* cubic BiLi$_{3}$: MACE-MPA-0 (machine-learned potential) min. optical phonon freq. at Γ (imag. as negative) 173.3 cm-1
* Ba$_{2}$O$_{6}$ScTa (Pmm2): SCAN (remark: doubtful) directionally averaged hole effective mass (harmonic mean) 1.682 m_e
* Mg3Zn5O8 (Pm): PBE heat of formation -1.87 eV per atom
* Hf$_{2}$Y (R-3m), with the lattice vectors of Lu$_{2}$Y: PBEsol avg. NN distance r$_{NN}$ 3.218 angstrom, mean distance between the hafnium site and the 12 closest atoms 3.397 angstrom
* ordered Mg$_{0.5}$Zn$_{0.5}$GeO$_{2}$ (P3m1): SCAN (remark: doubtful: it includes the strain energy of another functional's geometry) heat of formation -1.46 eV per atom
* WTeMo2O12 (Cm): optB88-vdW volume 14.4 Å³ per atom
* Cl$_{3}$CsPb (Pm-3m), with the lattice vectors of CsPbBr$_{3}$: HSE06@PBE calculated VBM–CBM gap 3.36 eV
* Ti5HfCN5 (Cm), -1% uniaxial strain along [100]: GFN1-xTB (tight binding) ΔE vs. the undeformed cell 0.808 meV atom⁻¹, axial stress under uniaxial loading (tensile positive) -3.049 GPa